Formula  Symmetry  Theory  Remark  Result
TiAuIn  P63/mmc  r2SCAN  -  volume-normalised absorption cross-section of a small spherical particle in water over 400–700 nm 14 μm²/μm³; volume-normalised absorption cross-section of a small spherical particle in water over 700–1350 nm 4.9 μm²/μm³
C$_{9}$H$_{7}$N$_{5}$  P-1  r2SCAN+rVV10  -  ΔH$_{f}$ 0.12 eV/atom
MnScInBr6  P312  r2SCAN+U+rVV10  -  V$_{zz}$(Br) -13.3 ×10²¹ V/m²; Br quadrupolar asymmetry parameter η$_{Q}$ 0.17; size of the Br NMR quadrupolar coupling C$_{Q}$ 99.1 MHz; highest ν$_{NQR}$(Br) 49.8 MHz
As$_{2}$BaHgK$_{2}$  Pmc2$_{1}$  r2SCAN+rVV10  -  n(As 4s) per atom summed over filled states 1.8; occupied As 4s band centre relative to E$_{F}$ -9.87 eV; n(As 4p) per atom summed over filled states 4.7; occupied As 4p band centre relative to E$_{F}$ -1.44 eV
CdF$_{6}$Hg  R-3  r2SCAN  -  hole effective mass m$_{h}$* in the (001) plane 6.8 m₀; m$_{h}$* (∥ c) 4.7 m₀
InSiSr  C2/m  r2SCAN  -  Fermi-level density of states 0.34 per eV per atom
La6CoBi2  Amm2  r2SCAN+rVV10  -  V$_{zz}$(Co) 1.08 ×10²¹ V/m²; Co quadrupolar asymmetry parameter η$_{Q}$ 0.73; size of the Co NMR quadrupolar coupling C$_{Q}$ 11.0 MHz; highest ν$_{NQR}$(Co) 2.23 MHz; V$_{zz}$(Bi) -5.52 ×10²¹ V/m²; Bi quadrupolar asymmetry parameter η$_{Q}$ 0.86
strontium zinc oxysulfide  P6$_{3}$mc  r2SCAN  -  average net Bader charge per Sr atom 1.57 e; average net Bader charge per Zn atom 1.02 e; average net Bader charge per O atom -1.42 e; average net Bader charge per S atom -1.18 e
Cu$_{2}$SiSr  Cmcm  r2SCAN  -  unscreened plasma frequency 5.05 eV; root-mean-square Fermi velocity 6.44 ×10⁵ m/s; λ × ρ$_{0}$ 13.1 ×10⁻¹⁶ Ω m²; minimum plasma energy ħω_p 4.45 eV; maximum plasma frequency 5.37 eV; figure of merit ρλ along the optimal transport axis 11.3 ×10⁻¹⁶ Ω m²
IrPtRh$_{2}$  P4/mmm  r2SCAN  -  ρλ figure of merit along the worst transport axis 6.59 ×10⁻¹⁶ Ω m²
V$_{17}$Zr$_{2}$  R-3m  r2SCAN  -  average volume per atom 14.8 Å³/atom
La$_{2}$Se$_{4}$Sn  C2/m  r2SCAN+rVV10  -  elastic stiffness constant C$_{44}$ 20.5 GPa; elastic stiffness constant C$_{55}$ 18.8 GPa; elastic stiffness constant C$_{66}$ 13.4 GPa; elastic stiffness constant C$_{15}$ -5.4 GPa; elastic stiffness constant C$_{25}$ -2.3 GPa; elastic stiffness constant C$_{35}$ -1.5 GPa
BiInTe$_{3}$  P2$_{1}$/m  r2SCAN+rVV10  -  energy above the ground-state hull 109 meV/atom; cohesive energy (E$_{coh}$) 2.78 eV/atom; D$_{calc}$ 6.01 g cm⁻³; ΔE$_{f}$ with SOC -0.193 eV/atom
Y3InSe2  Immm  r2SCAN+rVV10  -  L* (CIELAB colour) 70; a* 0.00; CIE b* 5; chroma C* 5
Pd$_{4}$Si  P4/nbm  r2SCAN  metallic, and in good metals electrons carry most of the heat  Pugh's ratio B/G 4.36; v$_{l}$ 4.71 km/s; shear sound velocity 1.97 km/s; average elastic wave velocity v$_{m}$ 2.23 km/s; Debye temp. 270 K; lower limit of lattice thermal conductivity 0.79 W m⁻¹ K⁻¹
Hf$_{5}$InZn$_{4}$  P4/mmm  r2SCAN  -  Fermi-level DOS including spin-orbit effects 0.40 per eV per atom